Calculated properties

Calculations on MnNiCl$_{6}$ in P-31m, No. 162 with r2SCAN+rVV10 (remark: doubtful) yield a harmonic mean of the directional hole effective masses of 1.731 mₑ.
Calculations on ordered SrSi$_{0.5}$Ge$_{0.5}$H$_{6}$ in R-3m, No. 166 (ε$_{biax}$ = +2.4% in the (0001) plane, all other strains zero) with HSE (remark: doubtful) yield a harmonic mean of the directional hole effective masses of 0.728 mₑ.
Calculations on hexagonal MoTe$_{2}$ with HISS (remark: doubtful) yield a harmonic mean of the directional hole effective masses of 1.095 mₑ.
With WC, we obtain for ordered Cd$_{0.6}$Zn$_{0.4}$Te in R3m, No. 160 a harmonic mean of the directional hole effective masses of 0.178 mₑ.
When CdS (wurtzite, zincblende) at ambient pressure is measured, the hole mass is 0.8 m_e (300 K). Calculations on CdS in R3m, No. 160 (at 4.5 gigapascals) with r2SCAN+SOC yield a harmonic mean of the directional hole effective masses of 0.418 mₑ.
Calculations on C$_{6}$H$_{6}$N$_{4}$O$_{2}$ in P-1, No. 2 (-1.5% (001) biaxial strain) with r2SCAN+D3(BJ) (remark: doubtful) yield a harmonic mean of the directional hole effective masses of 5.112 mₑ.
With WC, we obtain for BaSnZr$_{2}$O$_{6}$ in Amm2, No. 38 a harmonic mean of the directional hole effective masses of 2.857 mₑ.
With GGA-PBEsol, we obtain for Ge$_{2}$N$_{2}$O in Imm2, No. 44 (-1% (100) biaxial strain) a harmonic mean of the directional hole effective masses of 1.376 mₑ, a strain energy per atom of 1.679 meV/atom and a mean in-plane normal stress in the tension-positive convention of -1.680 GPa.
Calculations on YOI in R-3m (+2.4% biaxial strain in the (0001) plane) with r2SCAN+D3(BJ) yield a harmonic mean of the directional hole effective masses of 0.835 mₑ, a strain energy per atom of 10.87 meV/atom and a mean in-plane normal stress in the tension-positive convention of 3.029 GPa.
With r²SCAN, we obtain for Sr$_{2}$NbN$_{3}$ in C2/c, No. 15 a harmonic mean of the directional hole effective masses of 1.958 mₑ.
With GGA-PBEsol, we obtain for ordered In$_{0.4}$Al$_{0.6}$As$_{0.2}$P$_{0.8}$ in R3m, No. 160 (+1.6% (0001) biaxial strain) a harmonic mean of the directional hole effective masses of 0.247 mₑ, a strain energy per atom of 5.564 meV/atom and a mean in-plane normal stress in the tension-positive convention of 2.393 GPa.
With GLLB-SC, we obtain for SeBr$_{3}$ in Cm, No. 8 a harmonic mean of the directional hole effective masses of 2.907 mₑ.
Calculations on InGaZnO$_{4}$ in R3m, No. 160 with mBJ (remark: doubtful) yield a harmonic mean of the directional hole effective masses of 1.712 mₑ.
With HSEsol, we obtain for Fr$_{3}$HF$_{2}$ in P-3m1, No. 164 (remark: doubtful) a harmonic mean of the directional hole effective masses of 6.774 mₑ.
With r²SCAN, we obtain for Ca$_{2}$MgTe$_{3}$ in Immm, No. 71 a harmonic mean of the directional hole effective masses of 0.388 mₑ, a G$_{VRH}$ of 26.73 GPa, a modulus of elasticity (Hill average) of 66.32 GPa, a ν$_{H}$ of 0.240 and a longitudinal wave speed c$_{L}$ in a polycrystal of 4.209 km s⁻¹.
Calculations on Ge$_{4}$TeF$_{6}$ in R3, No. 146 with vdW-DF-C09 (remark: doubtful) yield a harmonic mean of the directional hole effective masses of 0.431 mₑ.
With GGA-PBEsol, we obtain for Na2ScBiSe2S2 in P2/m (+1.5% biaxial strain in the (001) plane, other dimensions held) a harmonic mean of the directional hole effective masses of 0.398 mₑ, a median energy of optical excitations of 4.001 eV, a strain energy per atom of 3.620 meV/atom and a mean in-plane normal stress in the tension-positive convention of 1.762 GPa.
With PBEsol+D3(BJ), we obtain for stannite Cu2CdSiTe4 in I-42m a harmonic mean of the directional hole effective masses of 0.168 mₑ.
Calculations on Ga4AlInN6 in R3 with GGA-PBEsol yield a harmonic mean of the directional hole effective masses of 0.427 mₑ, a G$_{VRH}$ of 97.03 GPa, a modulus of elasticity (Hill average) of 246.6 GPa, a c$_{11}$ of 321.7 GPa and a c$_{12}$ of 124.4 GPa.
Calculations on C10Br8 in P21/c with r2SCAN+D3(BJ) yield a harmonic mean of the directional hole effective masses of 1.791 mₑ.
Calculations on BiInO3 in Pna21 (+0.8% uniaxial strain along [010]) with r²SCAN (remark: doubtful) yield a harmonic mean of the directional hole effective masses of 2.738 mₑ.
With LDA, we obtain for CdBH5 in C2/c (-1.5% biaxial strain in the (001) plane) a harmonic mean of the directional hole effective masses of 0.959 mₑ.
With GGA-PBEsol, we obtain for YSc$_{2}$In$_{2}$N$_{5}$ in R3m, No. 160 (uniaxial [0001] strain of +1.5%, laterally clamped) a harmonic mean of the directional hole effective masses of 0.414 mₑ, a strain energy per atom of 2.930 meV/atom and a uniaxial stress σ (positive in tension) of 5.322 GPa.
With GGA-PBEsol, we obtain for cubic ScPb$_{2}$TaO$_{6}$ (at 6 gigapascals) a harmonic mean of the directional hole effective masses of 0.433 mₑ.
With GGA-PBEsol, we obtain for LaAuSnS$_{3}$ in Cmcm, No. 63 a harmonic mean of the directional hole effective masses of 0.541 mₑ.
Calculations on Ca$_{6}$W$_{2}$N$_{6}$O in R-3, No. 148 (at 9 gigapascals) with r²SCAN yield a harmonic mean of the directional hole effective masses of 0.888 mₑ and a median energy of optical excitations of 5.550 eV.
Calculations on C18H4F4N4S4 in P-1 (at 2 GPa) with rVV10 (remark: doubtful: the cell isn't fully relaxed) yield a harmonic mean of the directional hole effective masses of 0.564 mₑ.
Calculations on cubic BaSnO3 in Pm-3m with GGA-PBEsol (remark: doubtful) yield a harmonic mean of the directional hole effective masses of 0.971 mₑ.
Calculations on BaCdNH in P6$_{3}$mc, No. 186 with HLE17 yield a harmonic mean of the directional hole effective masses of 1.710 mₑ and a median energy of optical excitations of 4.774 eV.
With MS1, we obtain for beta-O in R-3m a harmonic mean of the directional hole effective masses of 4.359 mₑ and a maximum site-projected spin moment of 0.825 μB.
With BEEF-vdW, we obtain for LiAl$_{2}$TaO$_{6}$ in R-3, No. 148 a harmonic mean of the directional hole effective masses of 2.014 mₑ.
Calculations on ordered Cs$_{0.25}$Rb$_{0.25}$K$_{0.5}$Cl in P2/m, No. 10 with WC (remark: doubtful) yield a harmonic mean of the directional hole effective masses of 1.792 mₑ.